DFT results

At the r²SCAN, with the LDA for the positron level, IrGe (Pnma, #62) shows a positron lifetime in the defect-free lattice of 144 ps. According to r²SCAN, with the LDA for the positron, Cu$_{3}$AsS$_{4}$ (I$\bar{4}$2m, #121) has a positron lifetime in the defect-free lattice of 190 ps. According to r²SCAN, with the LDA for the positron, La$_{3}$AgSn$_{3}$ (Cmcm, #63) has a positron lifetime in the defect-free lattice of 209.7 ps.